Computed values

GaO6SnTa (space group P2_1/c) by r²SCAN+rVV10 → E_f -2.44 eV per atom
Na3NiF6 (space group P21/c) by r2SCAN → D_calc 3.39 g/cm^3, ΔE vs. competing phases -5 meV per atom, cohesive energy 3.95 eV per atom
half-Heusler NiSbY by HSE06 → theoretical minimum direct band gap 1.50 eV, theoretical electronic band gap E_g with SOC included 0.38 eV
GeN4Zr2 (space group P2_12_12_1) by r2SCAN → magnetic moment per atom 0.00 μB/atom
NbMoMn4AlSn (space group P4/mmm), (110) surface by r²SCAN+rVV10 → surface energy σ 1.99 J/m2
Ag2O4RuZn (space group P2/c) by r2SCAN → volume per atom 12.7 Å3/atom
TiNi6Si (space group Fm-3m) by the RPA on formation and cohesion (on r²SCAN's orbitals) → RPA atomization energy per atom 4.66 eV per atom
Fe2Li2O9Ru2 (space group P-3c1), (10-10) surface plane by r2SCAN → ionization potential 5.51 eV
AmCo2 (space group I4_1/amd) by r2SCAN → magnetic moment per atom 1.37 μB/atom
N12Nb8V3 (space group P-31m) by r2SCAN → D_calc 7.33 g/cm^3, ΔE vs. competing phases 32 meV per atom, cohesive energy 6.63 eV per atom, total DOS at the Fermi energy 0.27 per eV per atom
Mg2MoO4 (space group P4_122) by r²SCAN+U → volume per atom 11.3 Å3/atom
CN2Si (space group Pmn2_1) by HSE06 → theoretical band gap 2.73 eV